Simulation summary

crystal & symmetry & method & bulk modulus K [GPa] & observed \\
\hline
Na3Sr2SbO6 & C2/m & r2SCAN & 67 & - \\
Ni₅Al & Cmmm, No. 65 & r2SCAN & 205 & - \\
Cd₄OF₆ & P4₂/nmc, No. 137 & r2SCAN & 106 & - \\
RhGa2Ge & Cmcm & r2SCAN & 113 & - \\
Sr₃SF₃ & R3̄, No. 148 & r2SCAN & 52 & - \\
Na4Ga2S5 & P21/c & r2SCAN & 32 & - \\
Y₃IrI₃ & P2₁/m, No. 11 & r²SCAN+rVV10 & 28 & - \\
ordered Ta₀.₅Nb₂.₅Ru₂ & C2/m, No. 12 & r2SCAN & 240 & - \\
Sn3Sb4 & R-3m & r²SCAN+rVV10 & 45 & - \\
CrSnMoO₆ & P4₂nm, No. 102 & r²SCAN+U & 229 & - \\
Sc₂NiZn & P4/mmm, No. 123 & r2SCAN & 96 & - \\
CeZnGa & P6₃/mmc, No. 194 & r2SCAN & 62 & - \\
ZnO & R3m & r2SCAN & 150 & ZnO (P63mc): bulk modulus 141.4 GPa \\
Ru₂MnAl & P4/mmm, No. 123 & r2SCAN & 217 & - \\
Eu2SiO3Cl2 & I4/m & r2SCAN & 64 & - \\
Sc₄CoPd₂ & R3̄m, No. 166 & r2SCAN & 92 & - \\
Ca₂Pt₃AlSi₄ & P4̄m2, No. 115 & r2SCAN & 127 & - \\
Mn(SCN)2 & C2/m & r²SCAN+rVV10 & 23 & - \\
Nb₁₂InSb₃ & Pmmm, No. 47 & r2SCAN & 175 & - \\
Nb₅Bi₄ & I4/m, No. 87 & r2SCAN & 83 & - \\
TiZnSn & Cmmm & r2SCAN & 101 & - \\
Sr₄Mg₃Ag & P4/mmm, No. 123 & r2SCAN & 23 & - \\
TlCu(SeO4)(OH) & P21/m & r2SCAN & 32 & - \\
Ca2NiCoN2 & Pmmm & r2SCAN & 112 & - \\